First-principles data

Task: estimate the HSE result for a free-standing 2D crystal of CrSe₂ (remark: doubtful: this k-mesh is coarse for a metal).
Answer: work function 6.53 eV